DFT results

Fe4CoGa2 (R-3m); PBEsol; C13 89.30 GPa; C33 343.6 GPa; C44 76.30 GPa; largest local magnetic moment (spin contribution) 2.193 μ_B; Poisson's ratio (Voigt–Reuss–Hill average) 0.286; speed of sound (longitudinal, polycrystalline) 5.651 km/s
Y2TiInN (P4/mmm); PBEsol; C13 72.96 GPa; C33 231.4 GPa; C44 75.95 GPa; largest local magnetic moment (spin contribution) 0.555 μ_B; Poisson's ratio (Voigt–Reuss–Hill average) 0.233
InAl2P2As (I-4m2); PBEsol; C13 57.76 GPa; C33 108.2 GPa; C44 50.47 GPa; Poisson's ratio (Voigt–Reuss–Hill average) 0.280; empirical-model Hv 5.843 GPa; speed of sound (longitudinal, polycrystalline) 5.841 km/s
ordered InSe0.75S0.25 (P3m1); vdW-DF-C09; C13 18.81 GPa; C33 44.86 GPa; C44 13.86 GPa; Poisson's ratio (Voigt–Reuss–Hill average) 0.280
RuAgF6 (P-31c); r²SCAN; C13 13.63 GPa; C33 26.74 GPa; C44 12.16 GPa; largest local magnetic moment (spin contribution) 1.789 μ_B; Poisson's ratio (Voigt–Reuss–Hill average) 0.324
Cs2AgCuBr6 (I4/mmm); PBEsol; C13 4.64 GPa; C33 21.22 GPa; C44 8.24 GPa; Poisson's ratio (Voigt–Reuss–Hill average) 0.268
BaMgAsH (P4/nmm); PBEsol; C13 27.91 GPa; C33 40.27 GPa; C44 30.98 GPa; Poisson's ratio (Voigt–Reuss–Hill average) 0.225; speed of sound (longitudinal, polycrystalline) 4.088 km/s; S-wave velocity of the polycrystalline material 2.434 km/s
Fe7Co5PdNi (P4mm); r²SCAN; C13 168.0 GPa; C33 238.7 GPa; C44 130.1 GPa; largest local magnetic moment (spin contribution) 3.219 μ_B; Poisson's ratio (Voigt–Reuss–Hill average) 0.314
CdZn4S4Se (I-4m2); PBEsol; C13 60.47 GPa; C33 97.33 GPa; C44 39.33 GPa; Poisson's ratio (Voigt–Reuss–Hill average) 0.324; speed of sound (longitudinal, polycrystalline) 4.886 km/s; S-wave velocity of the polycrystalline material 2.495 km/s
Ni2CuAl (I4/mmm); PBEsol; C13 170.3 GPa; C33 220.9 GPa; C44 134.8 GPa; Poisson's ratio (Voigt–Reuss–Hill average) 0.315; speed of sound (longitudinal, polycrystalline) 6.175 km/s; S-wave velocity of the polycrystalline material 3.212 km/s
Cs2CuAuCl6 (I4/mmm); PBEsol; C13 7.14 GPa; C33 31.94 GPa; C44 8.04 GPa; Poisson's ratio (Voigt–Reuss–Hill average) 0.271; speed of sound (longitudinal, polycrystalline) 2.551 km/s; S-wave velocity of the polycrystalline material 1.430 km/s
BaMgAuAg (R3m); PBEsol; C13 22.66 GPa; C33 56.63 GPa; C44 15.63 GPa; Poisson's ratio (Voigt–Reuss–Hill average) 0.295; speed of sound (longitudinal, polycrystalline) 3.068 km/s; S-wave velocity of the polycrystalline material 1.654 km/s
InGa4P2As3 (I-4m2); PBEsol; C13 52.14 GPa; C33 111.0 GPa; C44 53.77 GPa; Poisson's ratio (Voigt–Reuss–Hill average) 0.253; empirical-model Hv 6.368 GPa; speed of sound (longitudinal, polycrystalline) 5.058 km/s
FeCo2Ni2 (R-3m); PBEsol; C13 116.6 GPa; C33 451.5 GPa; C44 91.48 GPa; largest local magnetic moment (spin contribution) 2.381 μ_B; Poisson's ratio (Voigt–Reuss–Hill average) 0.289; speed of sound (longitudinal, polycrystalline) 6.326 km/s
Hf2GaC (R-3m); PBEsol; C13 76.54 GPa; C33 251.0 GPa; C44 94.73 GPa; Poisson's ratio (Voigt–Reuss–Hill average) 0.222; speed of sound (longitudinal, polycrystalline) 4.938 km/s; S-wave velocity of the polycrystalline material 2.952 km/s
TaMn3Ni12 (P4/mmm); PBEsol; C13 165.5 GPa; C33 300.5 GPa; C44 145.3 GPa; largest local magnetic moment (spin contribution) 3.242 μ_B; Poisson's ratio (Voigt–Reuss–Hill average) 0.283
GdAgSi (P-62m); r²SCAN; C13 64.89 GPa; C33 160.7 GPa; C44 68.64 GPa; largest local magnetic moment (spin contribution) 7.093 μ_B; Poisson's ratio (Voigt–Reuss–Hill average) 0.249; speed of sound (longitudinal, polycrystalline) 4.535 km/s
Mg2HgZnSe4 (I-42m); PBEsol; C13 45.79 GPa; C33 64.79 GPa; C44 23.66 GPa; Poisson's ratio (Voigt–Reuss–Hill average) 0.354; speed of sound (longitudinal, polycrystalline) 3.862 km/s; S-wave velocity of the polycrystalline material 1.836 km/s
MgY2Ni9 (R3m); r²SCAN; C13 90.46 GPa; C33 258.4 GPa; C44 63.27 GPa; largest local magnetic moment (spin contribution) 0.412 μ_B; Poisson's ratio (Voigt–Reuss–Hill average) 0.306; speed of sound (longitudinal, polycrystalline) 5.600 km/s
Cu6TaVTe8 (P-4m2); PBEsol; C13 20.84 GPa; C33 65.99 GPa; C44 22.21 GPa; Poisson's ratio (Voigt–Reuss–Hill average) 0.242
YAlO2S (P4mm); PBEsol; C13 65.38 GPa; C33 176.6 GPa; C44 47.89 GPa; Poisson's ratio (Voigt–Reuss–Hill average) 0.268
Fe2CoPd (P4/mmm); PBEsol; C13 177.8 GPa; C33 276.1 GPa; C44 124.0 GPa; largest local magnetic moment (spin contribution) 3.014 μ_B; Poisson's ratio (Voigt–Reuss–Hill average) 0.311
SrCoSeO6 (P312); PBEsol; C13 61.70 GPa; C33 146.6 GPa; C44 43.88 GPa; largest local magnetic moment (spin contribution) 0.664 μ_B; Poisson's ratio (Voigt–Reuss–Hill average) 0.306; speed of sound (longitudinal, polycrystalline) 6.221 km/s
LaYO2Te (I4mm); PBEsol; C13 43.72 GPa; C33 118.6 GPa; C44 18.68 GPa; Poisson's ratio (Voigt–Reuss–Hill average) 0.303; speed of sound (longitudinal, polycrystalline) 4.460 km/s; S-wave velocity of the polycrystalline material 2.371 km/s